Simulation summary

At the r2SCAN+rVV10 level, a free-standing (001) film of 4 cation layers cut from monoclinic (P21/c) HfO2 (with 2 × (O replaced by 2 F) on each face per 26 Å² cell) (remark: not checked against measurements) shows a diagonal component of the surface stress tensor along the 5.09 Å cell edge (tension positive) of -1.03 N/m, a surface stress σs perpendicular to the 5.09 Å cell vector (negative if compressive) of -0.03 N/m and a magnitude of the shear component of the surface stress along the 5.09 Å axis of 1.34 N/m.